Calculated properties

Crystal; Space group; Theory; Remark; Lattice thermal conductivity anisotropy κ_max/κ_min at 300 K (r2SCAN+U); Smallest eigenvalue of the κ_lat tensor (r2SCAN+U, T = 300 K) [W/(m·K)]; Orientation-averaged phonon thermal conductivity at T = 300 K from r²SCAN+U Boltzmann transport calculations [W/(m·K)]
Ni5O8; #44; Boltzmann equation in r2SCAN+U; without scattering by spins; 1.7; 8.57; 10.69